Relaxed structures from a DFT study of these cases:
- the reaction Al* + F* + CF3COOH(g) → Al(CF3COO)* + HF(g) at a top Al atom (originally bonded to 5 F) on α-AlF3(01-12) at its fivefold site
- the reaction Al(CF3COO)* + 2 F* → Al vacancy + AlF2(CF3COO)(g) at a top Al atom (originally bonded to 5 F) on α-AlF3(01-12) at its fivefold site
- the reaction Al* + 3 F* → Al vacancy + AlF3(g) at a top Al atom (originally bonded to 5 F) on α-AlF3(01-12) at its fivefold site
- the reaction Al* + 3 F* + CF3COOH(g) → Al vacancy + AlF2(CF3COO)(g) + HF(g) at a top Al atom (originally bonded to 5 F) on α-AlF3(01-12) at its fivefold site
- the vacancy left by removing a top Al atom (originally bonded to 5 F) and 3 F on α-AlF3(01-12) at its fivefold site
- the etch reaction AlF3(s) + CF3COOH(g) → AlF2(CF3COO)(g) + HF(g) of bulk AlF3 (R-3c)
- a top Al atom (originally bonded to 5 F) carrying 1 CF3COO (the surface has 1 F fewer) on α-AlF3(01-12) at its fivefold site

They can include metastable forms and reference structures, such as a clean host or a free molecule. Learned potentials proposed many of the starting structures, and made any amorphous part.

A slab (Al48C2F146O2), relaxed in r2SCAN+rVV10 with the first 56 atoms held:
198
Lattice="13.872 0 0 0.5614 13.8607 0 0 0 30" pbc="T T F"
F 6.68 0.451 6
F 13.616 0.451 6.001
F 3.353 3.916 6
F 10.285 3.914 6.001
F 6.958 7.379 6.001
F 13.898 7.383 6
F 3.633 10.847 6
F 10.57 10.849 6
F 1.965 0.369 7.363
F 8.901 0.369 7.363
F 3.991 1.794 7.396
F 10.927 1.794 7.397
F 5.574 3.834 7.363
F 12.509 3.834 7.362
F 0.663 5.26 7.395
F 7.6 5.259 7.396
F 2.246 7.3 7.363
F 9.181 7.299 7.362
F 4.272 8.725 7.396
F 11.207 8.725 7.395
F 5.854 10.765 7.363
F 12.791 10.765 7.363
F 0.944 12.19 7.396
F 7.88 12.19 7.396
Al 0.153 0.141 7.579
Al 7.089 0.141 7.579
Al 3.762 3.606 7.579
Al 10.697 3.606 7.58
Al 0.434 7.072 7.579
Al 7.37 7.071 7.579
Al 4.042 10.536 7.579
Al 10.978 10.537 7.579
Al 3.605 0.18 7.966
Al 10.541 0.18 7.967
Al 0.277 3.646 7.966
Al 7.214 3.645 7.967
Al 3.886 7.111 7.966
Al 10.822 7.111 7.965
Al 0.559 10.576 7.966
Al 7.494 10.576 7.966
F 6.93 1.913 8.076
F 13.866 1.913 8.076
F 2.002 3.298 8.083
F 8.938 3.297 8.086
F 3.603 5.378 8.076
F 10.539 5.378 8.075
F 5.611 6.763 8.085
F 12.546 6.763 8.082
F 7.211 8.843 8.075
F 14.147 8.843 8.077
F 2.283 10.227 8.084
F 9.219 10.228 8.083
F 3.883 12.308 8.076
F 10.819 12.308 8.077
F 5.891 13.693 8.084
F 12.827 13.693 8.084
F 4.14 3.339 9.421
F 0.812 6.806 9.424
F 7.747 6.809 9.426
F 4.422 10.27 9.423
F 11.353 10.264 9.424
F 1.097 13.728 9.419
F 8.028 13.732 9.421
F 11.059 3.357 9.455
F 3.295 0.604 9.616
F 10.217 0.606 9.607
F 6.916 4.075 9.615
F 13.847 4.069 9.615
F 3.574 7.536 9.615
F 10.513 7.522 9.62
F 7.183 11 9.616
F 14.116 10.999 9.616
F 5.461 0.601 10.885
F 12.394 0.584 10.871
F 0.683 2.008 10.87
F 7.606 2.015 10.875
F 2.136 4.066 10.873
F 9.072 4.063 10.941
F 4.277 5.484 10.882
F 11.215 5.478 10.928
F 5.736 7.535 10.881
F 12.674 7.527 10.88
F 0.947 8.946 10.885
F 7.882 8.95 10.885
F 2.41 10.993 10.876
F 9.346 10.996 10.888
F 4.559 12.412 10.88
F 11.489 12.401 10.853
Al 0.278 0.275 11.13
Al 7.212 0.278 11.135
Al 3.882 3.743 11.138
Al 0.551 7.202 11.142
Al 7.488 7.209 11.145
Al 4.161 10.673 11.138
Al 11.097 10.668 11.142
Al 10.827 3.737 11.215
Al 3.747 0.281 11.35
Al 10.677 0.268 11.32
Al 7.351 3.749 11.35
Al 0.697 10.674 11.349
Al 0.425 3.739 11.352
Al 4.024 7.212 11.351
Al 10.96 7.206 11.363
Al 7.631 10.677 11.352
F 3.492 2.042 11.615
F 10.431 2.014 11.614
F 5.594 3.418 11.593
F 12.559 3.392 11.606
F 7.093 5.514 11.613
F 14.045 5.503 11.618
F 2.271 6.888 11.611
F 9.203 6.894 11.618
F 3.773 8.976 11.615
F 10.709 8.977 11.615
F 5.878 10.355 11.614
F 12.815 10.355 11.616
F 7.38 12.441 11.615
F 14.323 12.439 11.613
F 2.555 13.811 11.613
F 9.488 13.805 11.604
F 6.937 0.745 12.88
F 13.836 0.742 12.866
F 3.59 4.206 12.879
F 7.178 7.678 12.883
F 14.118 7.672 12.878
F 3.851 11.141 12.875
F 10.798 11.148 12.889
F 10.587 4.157 12.956
F 11.605 13.763 13.035
F 4.151 0.006 13.065
F 0.853 3.457 13.061
F 7.673 3.468 13.065
F 4.415 6.942 13.071
F 11.355 6.975 13.08
F 1.086 10.41 13.071
F 8.024 10.401 13.072
F 11.215 2.051 14.181
F 2.139 0.647 14.383
F 4.28 2.144 14.41
F 12.718 4.081 14.362
F 0.957 5.613 14.415
F 7.853 5.614 14.424
F 2.396 7.58 14.411
F 9.329 7.571 14.429
F 4.547 9.08 14.406
F 6.006 11.033 14.418
F 12.946 11.058 14.416
F 1.244 12.544 14.409
F 8.157 12.541 14.376
Al 0.406 0.418 14.503
Al 7.301 0.407 14.531
Al 3.981 3.884 14.533
F 5.72 4.111 14.477
Al 0.654 7.347 14.527
Al 7.59 7.351 14.532
F 11.479 9.092 14.453
Al 4.262 10.813 14.522
Al 11.209 10.827 14.54
F 9.069 0.607 14.565
Al 10.985 3.799 14.695
Al 10.867 0.406 14.799
Al 3.889 0.4 14.903
Al 0.559 3.866 14.904
Al 7.495 3.858 14.902
Al 4.157 7.335 14.912
Al 11.095 7.303 14.924
Al 0.841 10.794 14.909
Al 7.77 10.799 14.906
F 9.246 3.488 14.975
F 5.681 0.068 15.101
F 12.637 0.074 15.064
F 0.257 2.043 15.14
F 7.157 2.043 15.13
F 2.362 3.545 15.102
F 3.842 5.537 15.127
F 10.79 5.527 15.103
F 5.958 7.041 15.109
F 12.907 7.024 15.106
F 0.525 9.001 15.125
F 7.472 9.005 15.139
F 2.637 10.488 15.101
F 9.578 10.536 15.11
F 4.131 12.46 15.121
F 11.107 12.502 15.19
F 3.584 0.812 16.483
O 10.757 1.044 16.518
O 11.286 3.241 16.457
F 7.278 4.231 16.509
F 0.291 4.267 16.494
F 10.808 7.733 16.504
F 3.855 7.766 16.489
F 0.542 11.231 16.486
F 7.487 11.258 16.479
C 11.079 2.154 17.029
C 11.269 2.117 18.564
F 12.373 1.404 18.826
F 10.225 1.513 19.134
F 11.404 3.329 19.069
